Simulation summary

Q: What does r²SCAN+rVV10 give for polar orthorhombic (Pca21) ZrO2 with Co on 6.25% of the cation sites and compensating vacancies on 3.12% of the O sites (stress-free, one quasi-random Zr30Co2O62 cell)?
A: The cell volume per cation is 33.87 Å3, the average polar anion displacement relative to the fluorite structure is 0.259 angstrom and the net spin magnetic moment of the simulation cell, parallel initial spins is 6 μ_B.

Task: estimate the r²SCAN+rVV10 result for B-doped wurtzite AlN with B on 25% of cation sites (0 GPa, one Al$_{36}$B$_{12}$N$_{48}$ quasirandom supercell, spatially uniform +P to −P switching through P6_3/mmc).
Answer: transition-state cell volume normalised by the number of cation sites 18.53 Å3, c/a ratio in the transition-state geometry 1.499 and calculated E$_g$ (at the transition state) 3.62 eV